Computed values

- Ca1 Sn5 (space group P6/mmm): r2SCAN meta-GGA G 10.4 GPa, Young's modulus of elasticity 29.1 GPa, Poisson coefficient 0.40, mass density 6.43 g/cm3, modulus of hydrostatic compression 48.2 GPa, universal anisotropy index A^U 6.8